Computed values

r2SCAN predicts that a primary knock-on aluminum atom in aluminium antimonide (AlSb) (No. 216) (7.57 eV PKA bonded to 4 Sb, 144-atom supercell, 0 K, recoil along [0.34 0.92 -1], 49° from the direction to a bonded neighbor, impact parameter 1.1 Å relative to the Al atom 4.2 Å ahead, single trajectory) (remark: not checked against measurements) has an energy stored in the relaxed damage of 4.64 eV.
HSE06 on r²SCAN geometries gives a primary knock-on oxygen atom in hafnium(IV) oxide (HfO₂) (monoclinic baddeleyite, a < b < c, β = 99°, PKA site CN = 3 (Hf), N = 192 atoms, T = 0 K, recoil angle ≈ 3° to [100] and 34° to a bonded neighbor's direction, O atom 2.8 Å ahead at impact parameter 1.1 Å, E_PKA = 27.1 eV, one MD run) (remark: not checked against measurements) an energy stored in the relaxed damage of 5.08 eV.
r²SCAN molecular dynamics gives a primary knock-on fluorine atom in aluminium trifluoride (AlF₃) (α-AlF₃ structure, struck atom bonded to 2 Al, 176-atom cell, T = 0 K, recoil about 3° from the reverse of one bond vector, 29° off the nearest bond vector, 57° to the c axis, passing 0.8 Å from the F atom 5.0 Å ahead) (remark: not checked against measurements) an energy stored in the relaxed damage (after a recoil of 39.1 eV) of 5.36 eV and an energy stored in the relaxed damage (after a recoil of 42.8 eV) of 5.53 eV.
RPBE on r²SCAN geometries predicts that a primary knock-on antimony atom in diantimony tritelluride (Sb₂Te₃) (tetradymite structure, PKA bonded to 6 Te, 140-atom supercell at 0 K, r2SCAN+rVV10 lattice, recoil along [-1 0.13 0.87 0.07], 18° from the nearest bond direction, impact parameter 0.9 Å with the Te atom 2.8 Å ahead, single trajectory at 32.6 eV recoil energy) (remark: not checked against measurements) has an energy stored in the relaxed damage of 3.08 eV.
PBEsol on r²SCAN geometries gives a recoiling Ga atom in GaSb (F-43m) (bonded to 4 Sb, 144-atom cell at 0 K, kicked about 3° off [-1-1-1], 68° from pointing at a bonded neighbour, on a line that passes 2.3 Å from the Sb atom 4.5 Å ahead, one trajectory after a recoil of 6.31 eV) (remark: not checked against measurements) an energy stored in the relaxed damage of 3.18 eV.